HSE06@PBE predicts that a 2D sheet of GaS (two monolayers stacked with a 180° twist, sulfur above gallium) has a calculated minimum direct band gap of 3.211 eV.
hybrid DFT (HSE06) gives a 2D sheet of InGaSe₂ (bilayer, 180° twist, Se above a hollow site) a calculated minimum direct band gap of 1.801 eV.
PBE+D3(BJ) predicts that a 2D sheet of Hf₂N₂IBr (bilayer, parallel stacking, I over Br) has a calculated minimum direct band gap of 1.863 eV.
r2SCAN+rVV10 gives a sheet of Bi2SSe2 (two layers, parallel, Se over Bi) a calculated minimum direct band gap of 0.873 eV.
DFT (LDA) predicts that a 2D sheet of WS₂ (two monolayers stacked with a 180° twist, sulfur above tungsten) has a calculated minimum direct band gap of 1.966 eV.
hybrid DFT (HSE06) predicts that a 2D sheet of Ga₂TeSe has a calculated minimum direct band gap of 2.062 eV.
PBE+D3(BJ) predicts that a 2D sheet of InGaSSe (two monolayers stacked with a 180° twist, selenium above sulfur) has a calculated minimum direct band gap of 1.180 eV.
DFT-PBE predicts that a sheet of MoS2 (two layers, parallel, S over a hollow) has a calculated minimum direct band gap of 1.703 eV.
HSE06@PBE gives a 2D sheet of InGaS₂ (two monolayers stacked with a 180° twist, sulfur above gallium) a calculated minimum direct band gap of 2.289 eV.
PBE+D3 predicts that a 2D sheet of InGaTe₂ (bilayer, 0° twist, Te atop Te) has a calculated minimum direct band gap of 1.142 eV.
HSE06@PBE predicts that a 2D sheet of BeSiCS has a calculated minimum direct band gap of 2.797 eV.
HSE06@PBE predicts that a 2D sheet of MoSe₂ (two monolayers stacked with a 180° twist, selenium above molybdenum) has a calculated minimum direct band gap of 2.069 eV.
DFT (LDA) gives a 2D sheet of InS a calculated minimum direct band gap of 1.791 eV.
DFT-PBE predicts that a 2D sheet of GeSSe (remark: doubtful: the gap is so narrow that the bands may be crossed or inverted) has a calculated minimum direct band gap of 0.714 eV.
GLLB-SC gives a 2D sheet of CdI₂ a calculated minimum direct band gap of 4.022 eV.
PBEsol+D3 gives a 2D sheet of InTe a calculated minimum direct band gap of 1.765 eV.